DFT results

| formula | symmetry | functional | result |
|---|---|---|---|
| orthorhombic Mn$_{2}$NiP$_{2}$V | Pmc2$_{1}$ | r²SCAN | electric field gradient V$_{zz}$ at V -2.37 ×10²¹ V/m²; vanadium electric field gradient (EFG) asymmetry parameter 0.71; V NQCC (absolute value) 2.98 MHz; highest zero-field quadrupole resonance frequency of the V nuclei 0.603 MHz; electric field gradient V$_{zz}$ at Ni -1.69 ×10²¹ V/m²; nickel electric field gradient (EFG) asymmetry parameter 0.54 |
| trigonal AgCuSr$_{6}$ | P$\bar{3}$1c | r²SCAN | electric field gradient V$_{zz}$ at Sr -4.36 ×10²¹ V/m²; strontium electric field gradient (EFG) asymmetry parameter 0.35; Sr NQCC (absolute value) 32.1 MHz; highest zero-field quadrupole resonance frequency of the Sr nuclei 5.30 MHz; electric field gradient V$_{zz}$ at Cu 0.36 ×10²¹ V/m²; copper electric field gradient (EFG) asymmetry parameter 0.00 |
| Nb4CoGa | P4/mcc | r²SCAN | electric field gradient V$_{zz}$ at Nb 5.55 ×10²¹ V/m²; niobium electric field gradient (EFG) asymmetry parameter 0.37; Nb NQCC (absolute value) 42.9 MHz; highest zero-field quadrupole resonance frequency of the Nb nuclei 7.07 MHz; electric field gradient V$_{zz}$ at Co 3.07 ×10²¹ V/m²; cobalt electric field gradient (EFG) asymmetry parameter 0.00 |
| monoclinic CFe$_{2}$Ge$_{2}$ScZr | Cm | r²SCAN | electric field gradient V$_{zz}$ at Sc 1.34 ×10²¹ V/m²; scandium electric field gradient (EFG) asymmetry parameter 0.74; Sc NQCC (absolute value) 7.15 MHz; highest zero-field quadrupole resonance frequency of the Sc nuclei 1.44 MHz; electric field gradient V$_{zz}$ at Zr 3.40 ×10²¹ V/m²; zirconium electric field gradient (EFG) asymmetry parameter 0.94 |